{"compound": "Nb(110)/Nb2O5(111) interface", "method": "r2SCAN+rVV10 with HSE06 band edges", "φBn [eV]": 0.32}
{"compound": "Sn(101)/Rb2PtCl6(111) Schottky contact", "method": "r2SCAN+rVV10 with HSE06 band edges", "remark": "this method failed a lab check: a barrier's change between two metals on one substrate", "φBn [eV]": 0.49, "φBp [eV]": 2.53}
{"compound": "interface between Tl and CdS(0001)", "method": "r2SCAN with HSE06 band edges", "remark": "this method failed a lab check: a barrier's change between two contacts on one III–V crystal; this method failed a lab check: a barrier's change between two nitrides or other such compounds on Si or Ge", "φBn [eV]": -0.49, "φBp [eV]": 2.65}
{"compound": "interface between Ni3Si and Si(110), with segregated H", "method": "r2SCAN with HSE06 band edges", "remark": "this method failed its lab check", "φBn [eV]": 0.48, "φBp [eV]": 0.64}
{"compound": "Sb(0001) on ZrO2(101) (tetragonal zirconia structure)", "method": "r2SCAN+rVV10 with HSE06 band edges", "φBn [eV]": 1.98}
{"compound": "interface between ScRh and Si(001)", "method": "r2SCAN with HSE06 band edges", "remark": "this method failed its lab check", "φBn [eV]": 0.27, "φBp [eV]": 0.85}
{"compound": "Pt3Sn(111) on CdF2(111) (fluorite structure)", "method": "r2SCAN+rVV10 with HSE06 band edges", "φBn [eV]": 0.93}
{"compound": "Nb3Si2(100)/MgMoN2(0001) Schottky contact", "method": "r2SCAN+rVV10 with HSE06 band edges", "remark": "this method failed a lab check: a barrier's change between two metals on one substrate", "φBn [eV]": 1.09, "φBp [eV]": 0.19}
{"compound": "interface between Cu and H-terminated diamond(111)", "method": "r2SCAN with HSE06 band edges", "remark": "this method failed its lab check", "φBn [eV]": 4.53, "φBp [eV]": 0.76}
{"compound": "interface between Sr5Si3 and InGaP2(001)", "method": "r2SCAN with HSE06 band edges", "remark": "this method failed its lab check", "φBn [eV]": 0.87, "φBp [eV]": 0.86}
{"compound": "a-BScO3 in contact with 4H-SiC", "method": "r2SCAN with hybrid band edges", "remark": "a learned potential made the glass; this method failed a lab check: barrier for electrons", "CBO (insulator − the semiconductor) [eV]": 1.554}
{"compound": "Ag3Sn(100)/4H SiC(10-10) Schottky contact", "method": "r2SCAN+rVV10 with HSE06 band edges", "remark": "this method failed a lab check: a barrier's change between two metals on one substrate", "φBn [eV]": 1.94, "φBp [eV]": 1.20}
{"compound": "Pt3Sn(111)/LiGaO2(010) interface", "method": "r2SCAN+rVV10 with HSE06 band edges", "φBn [eV]": 2.32}
{"compound": "TaGe2 on α-Ga2O3(0001)", "method": "r2SCAN with HSE06 band edges", "remark": "this method failed its lab check", "φBn [eV]": 1.02, "φBp [eV]": 3.60}
{"compound": "a-Al0.6Sc0.4O1.29N0.14 in contact with 1L WS2", "method": "r2SCAN with hybrid band edges", "remark": "a learned potential made the glass; this method failed its lab check", "CBO (insulator − the semiconductor) [eV]": 2.027, "VBO (semiconductor − the insulator) [eV]": 1.811}
{"compound": "TaCo3 on GaN(000-1)", "method": "r2SCAN with HSE06 band edges", "remark": "this method failed its lab check", "φBn [eV]": 0.51, "φBp [eV]": 2.64}
{"compound": "TiAl(110)/ZnSe(100) Schottky contact", "method": "r2SCAN+rVV10 with HSE06 band edges", "remark": "this method failed a lab check: a barrier's change between two metals on one substrate", "φBn [eV]": 0.97, "φBp [eV]": 1.37}
{"compound": "interface between Sc3Si5 and Si(110), with segregated Sn", "method": "r2SCAN with HSE06 band edges", "remark": "this method failed its lab check", "φBn [eV]": 0.64, "φBp [eV]": 0.48}
{"compound": "Mo(110)/ThO2(111) interface", "method": "r2SCAN+rVV10 with HSE06 band edges", "φBn [eV]": 1.95}
{"compound": "Ni2In3(01-11)/CuInTe2(110) Schottky contact", "method": "r2SCAN+rVV10 with HSE06 band edges", "remark": "this method failed a lab check: a barrier's change between two metals on one substrate", "φBn [eV]": 0.30, "φBp [eV]": 0.53}
{"compound": "Y substituting for Ni at the NiSi(100)/Si(111) interface", "system": "incorporated dose: 1.3x10^14 at/cm2", "method": "HSE06", "remark": "another sort of site lies lower; a lone dopant may differ; an idealized interface; the same calculation in r2SCAN failed its lab check", "electron injection barrier at the contact [eV]": 0.37, "ΦBp [eV]": 0.78}
{"compound": "Sb in place of Si at the interface of TiSi(101) on Si(001)", "system": "1.69×10¹⁴ per cm²", "method": "HSE06", "remark": "a nearly equal site gives another shift; an idealized interface; the same calculation in r2SCAN failed its lab check", "electron injection barrier at the contact [eV]": 0.22, "ΦBp [eV]": 0.94}
{"compound": "interface between TiSi2 and GaAs(110)", "method": "r2SCAN with HSE06 band edges", "remark": "this method failed a lab check: a barrier's change between two contacts on one III–V crystal; this method failed a lab check: a barrier's change between two nitrides or other such compounds on Si or Ge", "φBn [eV]": 0.57, "φBp [eV]": 0.65, "lab value": "TiSi2 on GaAs: Schottky barrier for electrons 0.76 eV (after RTA, ideality factor 1.09)"}
{"compound": "YPd3(110)/ferroelectric orthorhombic HfO2(110) Schottky contact", "method": "r2SCAN+rVV10 with HSE06 band edges", "remark": "this method failed a lab check: a barrier's change between two metals on one substrate", "φBn [eV]": 1.93, "φBp [eV]": 4.12}
{"compound": "ZrW2(111)/rhombohedral MoS2(0001) Schottky contact", "method": "r2SCAN+rVV10 with HSE06 band edges", "remark": "this method failed a lab check: a barrier's change between two metals on one substrate", "φBn [eV]": 0.70, "φBp [eV]": 0.71}
{"compound": "Mo3B2(201)/AgAlS2(101) Schottky contact", "method": "r2SCAN+rVV10 with HSE06 band edges", "remark": "this method failed a lab check: a barrier's change between two metals on one substrate", "φBn [eV]": 1.38, "φBp [eV]": 1.81}
{"compound": "TaAs(101)/Y2S3(10-1) Schottky contact", "method": "r2SCAN+rVV10 with HSE06 band edges", "remark": "this method failed a lab check: a barrier's change between two metals on one substrate", "φBn [eV]": 0.99, "φBp [eV]": 1.35}
{"compound": "interface between Nb and Si(001)", "method": "r2SCAN with HSE06 band edges", "φBn [eV]": 0.30, "φBp [eV]": 0.82, "lab value": "Nb on Si: Schottky barrier for electrons 0.58 eV (1e+16 carriers per cm³, n-type, no sputter cleaning before Nb deposition), Schottky barrier for holes 0.41 eV (p-type Si)"}
{"compound": "interface between Ta5Sb4 and AlP(110)", "method": "r2SCAN with HSE06 band edges", "remark": "this method failed its lab check", "φBn [eV]": 0.83, "φBp [eV]": 1.43}
{"compound": "As substituting for Si at the TiC(111)/4H-SiC(0001) interface", "system": "incorporated dose: 3.05x10^14 at/cm2", "method": "HSE06", "remark": "the cell has a built-in field; a lone dopant may differ; an idealized interface; the same calculation in r2SCAN failed its lab check on Si and Ge", "electron injection barrier at the contact [eV]": 0.99, "ΦBp [eV]": 2.15}
{"compound": "interface between PdBi2 and Si(001)", "method": "r2SCAN with HSE06 band edges", "remark": "this method failed its lab check", "φBn [eV]": 0.62, "φBp [eV]": 0.50}
{"compound": "Cr2AlC(0001)/Sm2O2S(0001) Schottky contact", "method": "r2SCAN+rVV10 with HSE06 band edges", "remark": "this method failed a lab check: a barrier's change between two metals on one substrate; 4f levels left out", "φBn [eV]": 0.85, "φBp [eV]": 3.08}